Relaxed structures from a DFT study of Ni on Zn's site in MgZn7Se8 (F-43m)

They can include metastable forms and reference structures, such as a clean host or a free molecule. Learned potentials proposed many of the starting structures, and made any amorphous part.

A periodic cell (Mg4NiSe32Zn27, charge +2), relaxed in DD-RSH-CAM with forces of up to 0.12 eV/Å left:
64
Lattice="0 11.4043 0 -11.4043 0 0 0 0 11.4043" pbc="T T T"
Mg -11.39 0.012 0.01
Zn -8.557 2.839 0.011
Mg -5.702 5.703 -0.001
Zn -8.561 8.544 0.004
Zn -2.853 8.557 0.005
Zn -5.709 11.397 0.006
Se -4.27 1.428 1.428
Se -7.151 4.253 1.45
Se -1.48 4.321 1.381
Se -9.981 7.119 1.429
Se -7.133 9.982 1.426
Se -1.442 9.963 1.448
Se -9.94 1.46 1.474
Se -4.259 7.173 1.451
Zn -5.706 2.851 2.849
Ni -0.022 2.899 2.807
Zn -0.007 8.548 2.849
Zn -2.84 0.002 2.858
Zn -8.555 5.69 2.86
Zn -2.876 5.72 2.863
Zn -5.707 8.56 2.859
Zn -8.55 11.395 2.867
Se -7.144 1.454 4.249
Se -9.937 4.232 4.247
Se -1.446 7.15 4.247
Se -4.238 9.957 4.246
Se -1.401 1.444 4.258
Se -4.269 4.275 4.275
Se -7.122 7.131 4.276
Se -9.975 9.975 4.277
Mg -5.688 0.001 5.7
Zn 0.001 0.002 5.697
Zn -8.549 2.831 5.709
Zn -2.839 2.84 5.697
Mg -11.39 5.692 5.69
Zn -5.708 5.693 5.706
Zn -8.556 8.543 5.71
Zn -2.847 8.551 5.7
Se -9.975 1.427 7.133
Se -7.132 4.278 7.126
Se -1.442 4.256 7.145
Se -4.274 7.134 7.122
Se -7.15 9.962 7.146
Se -1.419 9.99 7.117
Se -4.238 1.459 7.152
Se -9.951 7.153 7.157
Zn -5.708 2.841 8.546
Zn -2.853 5.695 8.547
Zn -0.003 8.559 8.546
Zn -2.847 -0.001 8.553
Zn -0.008 2.851 8.555
Zn -8.561 5.696 8.56
Zn -5.71 8.552 8.552
Zn -8.556 11.394 8.561
Se -4.259 4.253 9.935
Se -7.155 7.158 9.949
Se -7.123 1.428 9.977
Se -1.446 1.455 9.956
Se -9.981 4.274 9.989
Se -1.429 7.146 9.962
Se -9.952 9.952 9.956
Se -4.273 9.985 9.975
Zn -2.876 2.835 11.383
Zn -0.011 5.712 11.391

A periodic cell (Mg4NiSe32Zn27, charge +4, net moment 2 μB), relaxed in DD-RSH-CAM with forces of up to 0.12 eV/Å left:
64
Lattice="0 11.4043 0 -11.4043 0 0 0 0 11.4043" pbc="T T T"
Mg -11.386 0.011 0.012
Zn -8.56 2.838 0.015
Mg -5.701 5.701 0.002
Zn -8.563 8.541 0.004
Zn -2.856 8.559 0.007
Zn -5.711 11.396 0.01
Se -4.267 1.429 1.426
Se -7.15 4.252 1.45
Se -1.485 4.327 1.377
Se -9.978 7.12 1.426
Se -7.129 9.981 1.423
Se -1.441 9.964 1.448
Se -9.931 1.46 1.475
Se -4.252 7.178 1.452
Ni -0.025 2.894 2.803
Zn -2.844 0 2.863
Zn -5.709 2.85 2.851
Zn -8.562 5.686 2.863
Zn -2.876 5.721 2.871
Zn -0.012 8.548 2.851
Zn -5.711 8.556 2.862
Zn -8.549 11.392 2.871
Se -7.146 1.46 4.243
Se -9.934 4.226 4.238
Se -1.445 7.156 4.245
Se -4.236 9.955 4.24
Se -1.4 1.445 4.257
Se -4.268 4.277 4.273
Se -7.123 7.131 4.272
Se -9.972 9.976 4.274
Mg -5.693 0.001 5.701
Zn -8.551 2.832 5.712
Zn -2.844 2.84 5.701
Mg -11.386 5.689 5.69
Zn -5.713 5.692 5.709
Zn -8.558 8.541 5.716
Zn -2.85 8.551 5.702
Zn -0.004 11.403 5.703
Se -9.972 1.428 7.13
Se -7.13 4.279 7.124
Se -1.441 4.255 7.142
Se -4.272 7.135 7.118
Se -7.15 9.961 7.145
Se -1.418 9.99 7.117
Se -4.235 1.462 7.151
Se -9.947 7.155 7.157
Zn -5.709 2.84 8.549
Zn -2.856 5.695 8.547
Zn -0.002 8.557 8.549
Zn -2.849 0 8.556
Zn -0.013 2.85 8.558
Zn -8.562 5.697 8.565
Zn -5.711 8.552 8.554
Zn -8.558 11.391 8.564
Se -4.252 4.251 9.929
Se -7.152 7.161 9.945
Se -7.121 1.43 9.975
Se -1.445 1.458 9.952
Se -9.978 4.276 9.988
Se -1.428 7.148 9.959
Se -9.947 9.95 9.95
Se -4.272 9.988 9.972
Zn -2.876 2.833 11.385
Zn -0.018 5.712 11.394

A periodic cell (Mg4NiSe32Zn27, net moment 2 μB), relaxed in HSE06:
64
Lattice="0 11.4043 0 -11.4043 0 0 0 0 11.4043" pbc="T T T"
Mg -11.39 0.016 0.024
Zn -5.702 0 0.008
Zn -8.572 2.842 0.028
Mg -5.703 5.7 0.002
Zn -8.557 8.545 0.01
Zn -2.853 8.561 0.001
Se -4.266 1.427 1.427
Se -1.446 4.322 1.38
Se -9.98 7.12 1.431
Se -7.141 9.989 1.43
Se -9.971 1.484 1.528
Se -7.152 4.237 1.465
Se -4.255 7.176 1.46
Se -1.449 9.944 1.462
Ni -0.066 2.895 2.805
Zn -2.865 5.717 2.847
Zn -8.557 0.002 2.875
Zn -2.826 0.014 2.858
Zn -5.695 2.843 2.86
Zn -8.572 5.673 2.859
Zn -11.403 8.546 2.858
Zn -5.717 8.562 2.857
Se -9.973 4.174 4.217
Se -1.454 7.149 4.245
Se -4.226 9.946 4.24
Se -7.142 1.445 4.257
Se -1.364 1.434 4.268
Se -4.266 4.276 4.275
Se -7.133 7.112 4.273
Se -9.97 9.963 4.285
Zn -8.559 2.828 5.699
Zn -2.826 2.844 5.687
Mg -11.391 5.677 5.686
Zn -5.702 5.694 5.702
Zn -8.55 8.536 5.71
Zn -2.844 8.547 5.703
Zn -11.387 11.397 5.709
Mg -5.682 11.393 5.714
Se -9.971 1.418 7.142
Se -7.142 4.272 7.116
Se -4.278 7.129 7.123
Se -1.423 9.984 7.122
Se -4.226 1.462 7.161
Se -1.448 4.24 7.162
Se -9.949 7.145 7.163
Se -7.159 9.941 7.164
Zn -5.717 2.845 8.543
Zn -2.853 5.701 8.544
Zn -0.002 8.559 8.547
Zn -2.843 0 8.559
Zn -11.402 2.844 8.56
Zn -8.557 5.691 8.562
Zn -5.703 8.547 8.559
Zn -8.55 11.396 8.569
Se -4.255 4.242 9.93
Se -7.166 7.157 9.948
Se -7.133 1.428 9.993
Se -1.454 1.458 9.958
Se -9.981 4.271 9.988
Se -1.433 7.143 9.962
Se -9.948 9.944 9.96
Se -4.277 9.983 9.977
Zn -2.865 2.856 11.39
Zn -0.002 5.728 11.379
